First-principles data

Compound; Case; Method; Remark; Result
TiN(111), with a full layer of O in the places of the next N, and H on one O in three, carrying the product of O-H* + Ru(EtCp)2 → O-Ru(EtCp)* + EtCpH; reaction Ru(EtCp)* + H2 → RuH(EtCp)* + H* (with that H on an atom that held the fragment), 0.93 nm² cell; RPBE//r2SCAN+rVV10; "not checked against measurements; the precursor's own reaction is doubtful; the reference surface relaxed to a lower form"; "E_TS − E_IS, with the adsorbed state as initial state (IS) 0.63 eV; ΔE‡ relative to the separated reactants 0.63 eV; final-state energy with products adsorbed, relative to reactants at infinite separation 0.52 eV"
HfO2(-111) (monoclinic, chlorinated, terminal Cl 2.3/nm², bridging Cl 6.9/nm²); reaction Cl* + Hf(MeCp)2Me(OMe) → Me* + Hf(MeCp)2Cl(OMe) (Hf(MeCp)2Me(OMe) = methoxo(methyl)bis(methylcyclopentadienyl)hafnium), 1.31 nm² cell; rev-vdW-DF2//r2SCAN+rVV10; "r2SCAN+rVV10 missed its lab check on barriers; includes the strain of a crowded layer"; "E_TS − E_IS, with the adsorbed state as initial state (IS) 1.72 eV; ΔE‡ relative to the separated reactants 1.05 eV"
α-cristobalite SiO2(101) slab terminated with OCH3 at 4.9 groups/nm²; reaction MoOCl4 → MoOCl4* (with its Mo=O added across a bond of the surface's Si, which opens), 1.63 nm² cell; optB88-vdW//r2SCAN+rVV10; r2SCAN+rVV10 missed its lab check on barriers; "E_TS − E_IS, with the adsorbed state as initial state (IS) 2.92 eV; ΔE‡ relative to the separated reactants 2.14 eV"